Calculated properties

r2SCAN+rVV10 predicts that a coherent epitaxial Mo film on Au(111) has an ε_min relative to the film's own bcc (110) (tensile > 0) of -7.8 %, a maximum in-plane principal strain of the pseudomorphic layer relative to its own bcc (110) (positive if stretched) of 13.0 % and an in-plane misfit strain with respect to fcc (111) of the same atomic volume (positive in tension) of 3.5 %.